Calculations on MoCl5 adsorbed on a full inhibitor layer of phenylphosphonic acid (bound by PhPO3H2 + OH* → PC6H6O3* + H2O; 3.4 per nm²) on non-crystalline SiO2 with 4.1 surface OH groups per square nanometer (slab cell with a surface area of 1.45 nm²) with transition-state theory on HSE06-D3(BJ)//r2SCAN+rVV10 (remark: not checked against measurements; one patch of a glass that a learned potential made; the slab has a lower form; with estimated vibrations) yield a Arrhenius activation energy of molecular desorption (400 °C) of 0.61 eV, a log10 of the rate constant of molecular desorption in s⁻¹ (250 °C) of 10.6, a log10 of the rate constant of molecular desorption in s⁻¹ (400 °C) of 11.9 and a log10 of the rate constant of molecular desorption in s⁻¹ (550 °C) of 12.8.